Relaxed structures from a DFT study of a free-standing (010) film of 2 cation layers cut from antipolar orthorhombic (Pbca) ZrO2; indexed on a 10.1 × 5.3 × 5.1 Å cell, bare

They can include metastable forms, forms that only their symmetry keeps from distorting, and reference structures, such as a clean host or a free molecule. Many lattices were held, and may come from another functional. Learned potentials proposed many of the starting structures, and made any amorphous part.

A film (16 O and 8 Zr atoms), relaxed in r2SCAN+rVV10:
24
Lattice="5.0853 0 0 0 10.0684 0 0 0 19" pbc="T T F"
O 4.901 0.197 6.991
O 2.716 5.239 7.006
O 2.389 2.399 7.584
O 0.143 7.426 7.585
Zr 3.647 3.851 8.1
Zr 3.972 8.882 8.093
Zr 1.074 1.082 8.243
Zr 1.456 6.116 8.263
O 0.268 4.705 9.039
O 2.273 9.752 9.031
O 4.816 2.256 9.185
O 2.802 7.301 9.196
O 2.75 4.757 9.574
O 4.878 9.783 9.561
O 2.256 1.988 10.743
O 0.298 7.017 10.729
Zr 1.366 3.796 10.888
Zr 1.193 8.828 10.868
Zr 4.204 1.4 10.973
Zr 3.433 6.438 10.978
O 4.808 3.082 11.752
O 2.827 8.119 11.755
O 0.246 0.046 11.992
O 2.313 5.086 12.009
